an adsorbed Ni4 cluster on an α-cristobalite SiO2(101) slab with areal densities of 2.4 nm⁻² for OSi(CH3)3 and 2.4 nm⁻² for OH (most stable of the structures adsorbed flat) was studied in r2SCAN+rVV10 (remark: may include a change of the surface itself; an atom lies within the surface; the flat form isn't level), where its shortest Ni-Ni distance in the cluster equals 2.23 Å, its shortest adsorbate–H(surface) distance equals 1.75 Å, its sum of the Bader charges of the cluster atoms equals 0.27 e, its ms of the cluster (Hirshfeld, net) equals 2.2 Bohr magnetons and its adhesion energy from a single-point free-cluster reference at the supported geometry (positive if bound) equals 2.17 eV.